Simulation summary

A15 V3Pt (Pm-3n), Hf substituting for V, 16.7% Hf / DFT-PBEsol / DOS within ~0.4 eV of E_F: 1.138 states/eV per atom
Sc2V2GeSi (P4mm), Ga substituting for Ge, 1 in 4 / DFT-r2SCAN / DOS within ~0.4 eV of E_F: 0.656 states/eV per atom / DOS spin polarization near E_F: 15.44 % / total spin moment per cell: 4.067 μB / highest spin moment of any atom: 0.247 μB
Au6PdSn (P-6m2), neutral v(Au) defect (site 2 of 2), supercell of 24 atoms / DFT-HSE06 / DOS within ~0.4 eV of E_F: 0.264 states/eV per atom
In2NbSe6Ta2 (R32) / DFT-HSE06 / DOS within ~0.4 eV of E_F: 0.268 states/eV per atom
Hf3Mn2Zr (P4/mmm) / HISS / DOS within ~0.4 eV of E_F: 0.588 states/eV per atom
AlCNbZr (P63mc), Ta(Nb) defect, substitution level 1/8 / r2SCAN+SOC / DOS within ~0.4 eV of E_F: 0.335 states/eV per atom
Hf3OZn (Cmcm), In(Zn) defect, substitution level 1/6 / MVS / DOS within ~0.4 eV of E_F: 0.456 states/eV per atom
Ge4IrRh (I41/amd) / DFT-PBEsol / DOS within ~0.4 eV of E_F: 0.418 states/eV per atom
Ge2Si7Sn7 (P2), Ga(Sn) defect (site 4 of 5), substitution level 1/14 / DFT-HSE06 / DOS within ~0.4 eV of E_F: 0.142 states/eV per atom
TiCoSi (P-62m), Mg substituting for Ti, 16.7% Mg / BEEF-vdW / DOS within ~0.4 eV of E_F: 0.693 states/eV per atom
Ge2Nb2Ti (P4/mbm) / MS1 / DOS within ~0.4 eV of E_F: 0.381 states/eV per atom
C2Hf5N4V (P3m1), neutral C(i) defect, supercell of 48 atoms / DFT-PBEsol / DOS within ~0.4 eV of E_F: 0.315 states/eV per atom
As2Ba2Pt (C2/m), Si(As) defect (3-fold site), substitution level 1/12 / DFT-r2SCAN / DOS within ~0.4 eV of E_F: 0.380 states/eV per atom
Ti6InBi (Pm-3), neutral Ti-on-In antisite, 32-atom cell / DFT-PBEsol / DOS within ~0.4 eV of E_F: 1.410 states/eV per atom
L10 AuCu, Ge(Au) defect, substitution level 1/16 / DFT-PBEsol / DOS within ~0.4 eV of E_F: 0.300 states/eV per atom
gamma-N3Nb4 (I4/mmm), Cl(N) defect (site 1 of 2), substitution level 1/15 / DFT-r2SCAN / DOS within ~0.4 eV of E_F: 0.387 states/eV per atom
PdPt4V5 (P4/mmm), Au(Pt) defect (site 2 of 2), doped with 25% gold / DFT-PBEsol / DOS within ~0.4 eV of E_F: 0.933 states/eV per atom
AlAuCa (Pnma), neutral v(Ca) defect, supercell of 24 atoms / r2SCAN+SOC / DOS within ~0.4 eV of E_F: 0.412 states/eV per atom
Al6As4GaP3 (P-1), neutral v(Al) defect (next to 3 As and 3 P), supercell of 28 atoms / DFT-r2SCAN / DOS within ~0.4 eV of E_F: 0.393 states/eV per atom
AlPt3 (I4/mcm), Na(Al) defect, substitution level 1/8 / DFT-r2SCAN / DOS within ~0.4 eV of E_F: 0.604 states/eV per atom
Pb8Ru (P-62m) / rev-vdW-DF2 / DOS within ~0.4 eV of E_F: 0.575 states/eV per atom
O8TiVW2 (P2/m) / OFR2 (remark: not the ground state) / DOS within ~0.4 eV of E_F: 0.439 states/eV per atom / DOS spin polarization near E_F: 27.85 % / highest spin moment of any atom: 1.890 μB
Co4Fe2Ni2Pt (C2/m) / BEEF-vdW / DOS within ~0.4 eV of E_F: 1.022 states/eV per atom / DOS spin polarization near E_F: -60.25 % / highest spin moment of any atom: 2.680 μB
Ag6InSb (P4/mmm) / rVV10 / DOS within ~0.4 eV of E_F: 0.282 states/eV per atom
NbTi2Zn (I4/mmm), neutral Ti(Zn) defect, supercell of 36 atoms / DFT-HSE06 / DOS within ~0.4 eV of E_F: 0.758 states/eV per atom
Ca2LaN2 (R-3m), neutral v(Ca) defect, supercell of 35 atoms / HSE06+D3(BJ) / DOS within ~0.4 eV of E_F: 0.136 states/eV per atom
B2Nb3 (P4/mbm) / SCAN / DOS within ~0.4 eV of E_F: 0.293 states/eV per atom
TaIr (Pmma) / r2SCAN+SOC / DOS within ~0.4 eV of E_F: 0.754 states/eV per atom
Mg3La4Co2 (P2/m), neutral Mg vacancy (10-fold site), 36-atom cell / DFT-r2SCAN / DOS within ~0.4 eV of E_F: 0.884 states/eV per atom
bismuth oxytelluride (I4/mmm), In(Bi) defect, doped with 25% indium / DFT-PBEsol / DOS within ~0.4 eV of E_F: 0.154 states/eV per atom
Co2Fe2Ni3Pt (Pmm2) / r2SCAN+rVV10 / DOS within ~0.4 eV of E_F: 0.595 states/eV per atom / DOS spin polarization near E_F: -56.24 % / highest spin moment of any atom: 3.236 μB
Al5As3InP3 (P3m1), neutral In(Al) defect (site 3 of 5), supercell of 36 atoms / DFT-r2SCAN / DOS within ~0.4 eV of E_F: 0.214 states/eV per atom